Simulation summary

Q: What does HSE give for CoPSe (space group P21/c)?
A: The calculated widest gap near the Fermi level is 0.927 eV and the calculated gap between filled and empty levels is 0.927 eV.

Q: What does GGA-PBEsol give for MgLiCl₂Br (space group P2₁/m, no. 11)?
A: The electron effective mass is 0.36 m_e.